Task: estimate the DFT (PBEsol) result for Nb$_{4}$B$_{2}$SnTe (P-6m2, hexagonal).
Answer: density of states N(E) averaged over approximately E$_{F}$ ± 0.2 eV 0.420 states/eV per atom, isotropic shear modulus μ (Hill approximation) 91.58 GPa, Young's modulus (Voigt–Reuss–Hill average) 231.0 GPa, C$_{11}$ 250.8 GPa, C$_{12}$ 76.64 GPa and C$_{13}$ 138.2 GPa

Q: What does SevenNet-l3i5 (machine-learned potential) give for Ni$_{3}$AuSn$_{2}$ (P6/mmm, hexagonal)?
A: The ΔH$_{f}$ is -0.13 eV per atom.